{"formula": "rhombohedral Bi6AmO12", "sg": "No. 148", "xc": "r²SCAN shifted to the HSE06 gap", "n(E ⊥ c) at 589 nm": 1.95, "n_c(589 nm)": 2.98}
{"formula": "monoclinic C7H4N2O2Se", "sg": "No. 4", "xc": "r²SCAN+rVV10", "⟨V_Bader⟩(C) [Å^3]": 10.5, "⟨V_Bader⟩(H) [Å^3]": 5.6, "⟨V_Bader⟩(O) [Å^3]": 16.4, "⟨V_Bader⟩(N) [Å^3]": 14.9, "⟨V_Bader⟩(Se) [Å^3]": 26.1}
{"formula": "monoclinic NbCrSi4", "sg": "No. 12", "xc": "r²SCAN", "mean Bader charge on niobium atoms [e]": 0.85, "mean Bader charge on chromium atoms [e]": 0.43, "mean Bader charge on silicon atoms [e]": -0.32}
{"formula": "monoclinic Cs2NaTlCl4", "sg": "No. 10", "xc": "r²SCAN+rVV10", "volume [Å³ per atom]": 33.6}
{"formula": "rhombohedral Y4Ru2Au", "sg": "No. 166", "xc": "r²SCAN", "ρλ product along the least favorable axis [×10⁻¹⁶ Ω m²]": 23.8}
{"formula": "SrTa2Ir2", "sg": "I4/mmm", "xc": "r²SCAN", "average interband contribution to Im(ε) in the 800–2500 nm range": 25}
{"formula": "orthorhombic Ti3GaAl2", "sg": "No. 65", "xc": "r²SCAN", "formation energy per atom [eV per atom]": -0.47}
{"formula": "monoclinic Sr2ScCrO6", "sg": "No. 12", "xc": "r²SCAN+U", "abs(C_Q) for Sc [MHz]": 5.06, "max. NQR freq. (Sc) [MHz]": 1.07, "chromium electric field gradient (V_zz) [×10²¹ V/m²]": -7.47, "EFG asymmetry (Cr)": 0.86, "abs(C_Q) for Cr [MHz]": 27.1, "max. NQR freq. (Cr) [MHz]": 15.1}